Computed values

shorted metal-ferroelectric-metal structure of Pca2_1 ZrO2(111) with Ru(0001) as top and bottom electrodes, 6 cation planes thick, hcp Ru strained to fit the film, abrupt single-domain model, polarization counted from cubic fluorite, with 1/2 H added for each outermost cation at its top interface, polarized toward the top interface, planes counted from the interface that the polarization points away from by r2SCAN+rVV10 (remark: not checked against measurements) => layer-resolved out-of-plane cation–anion polar shift (cation layer 1) 0.16 Å, layer-resolved out-of-plane cation–anion polar shift (cation layer 2) 0.19 Å, layer-resolved out-of-plane cation–anion polar shift (cation layer 3) 0.18 Å, layer-resolved out-of-plane cation–anion polar shift (cation layer 4) 0.18 Å, layer-resolved out-of-plane cation–anion polar shift (cation layer 5) 0.18 Å, layer-resolved out-of-plane cation–anion polar shift (cation layer 6) 0.22 Å
Al(001)/BaTiO3(001)/SrRuO3(001) capacitor, listed top to bottom, with SrO-ended SrRuO3 and tetragonal P4mm BaTiO3, in short circuit, 17 cation planes thick, ending in TiO2, cubic perovskite SrRuO3 and fcc Al strained to fit the film, abrupt single-domain model, polarized away from the top interface, reached by spontaneous reversal from the opposite polarity, planes counted from the interface that the polarization points away from by r2SCAN+rVV10 (remark: not checked against measurements; an electrode reconstructed) => layer-resolved out-of-plane cation–anion polar shift (cation layer 1) 0.26 Å, layer-resolved out-of-plane cation–anion polar shift (cation layer 2) 0.19 Å, layer-resolved out-of-plane cation–anion polar shift (cation layer 3) 0.19 Å, layer-resolved out-of-plane cation–anion polar shift (cation layer 4) 0.17 Å, layer-resolved out-of-plane cation–anion polar shift (cation layer 5) 0.17 Å, layer-resolved out-of-plane cation–anion polar shift (cation layer 6) 0.15 Å
tetragonal P4mm KNbO3(001) ferroelectric capacitor with Rh(001) electrodes under short-circuit boundary conditions, 16 cation planes, NbO2-terminated bottom and KO-terminated top, fcc Rh electrodes strained to the film, abrupt single-domain model, P up after spontaneous switching from P down, planes numbered from the bottom interface by r2SCAN+rVV10 (remark: not checked against measurements) => layer-resolved out-of-plane cation–anion polar shift (cation layer 1) 0.05 Å, layer-resolved out-of-plane cation–anion polar shift (cation layer 2) 0.14 Å, layer-resolved out-of-plane cation–anion polar shift (cation layer 3) 0.15 Å, layer-resolved out-of-plane cation–anion polar shift (cation layer 4) 0.10 Å, layer-resolved out-of-plane cation–anion polar shift (cation layer 5) 0.15 Å, layer-resolved out-of-plane cation–anion polar shift (cation layer 6) 0.10 Å
shorted thin-film capacitor of wurtzite-structured Al0.67Sc0.33N(0001) with Si-terminated CoSi2(111) as top and bottom electrodes, 8 cation planes thick, ordered alloy with zigzag chains of the rarer cation, fluorite-type CoSi2 strained to fit the film, abrupt single-domain model, polarized from bottom to top, with one N vacancy in the outermost layer at the top interface, one per 83 Å², neutral cell, planes counted from the interface that the polarization points away from by r2SCAN+rVV10 (remark: not checked against measurements; an electrode reconstructed) => layer-resolved out-of-plane cation–anion polar shift (cation layer 1) 0.48 Å, layer-resolved out-of-plane cation–anion polar shift (cation layer 2) 0.51 Å, layer-resolved out-of-plane cation–anion polar shift (cation layer 3) 0.51 Å, layer-resolved out-of-plane cation–anion polar shift (cation layer 4) 0.50 Å, layer-resolved out-of-plane cation–anion polar shift (cation layer 5) 0.51 Å, layer-resolved out-of-plane cation–anion polar shift (cation layer 6) 0.50 Å